| crystal | symmetry | system | theory | remark | shortest Si–Al separation, defect charge +1 [Å] | displacement of Si from the lattice site in charge state +1 [Å] |
|---|---|---|---|---|---|---|
| ordered AlSb₀.₁₂₅As₀.₈₇₅ | F4̄3m | substitutional silicon impurity at the antimony site, alloy with ordered site occupancies | DD-RSH-CAM | this charge state isn't settled | 2.41 | 0.08 |